DFT results

We ran r2SCAN+D3(BJ) on AlMg₂NaS₄ (space group I-42m, No. 121) (+1.2% biaxial strain in the (100) plane) and found that its volume is 22.5 Å3/atom.

When Na₃Br₂Cl (space group Cmcm, No. 63) is calculated with DFT-PBEsol, the directionally averaged hole effective mass (harmonic mean) is 1.238 mₑ, the Voigt–Reuss–Hill shear modulus is 12.19 GPa, the isotropic Young's modulus in the Voigt–Reuss–Hill (VRH) scheme is 30.99 GPa, the Poisson's ratio (Voigt–Reuss–Hill average) is 0.271 and the polycrystalline longitudinal elastic wave velocity vl is 3.624 km/s.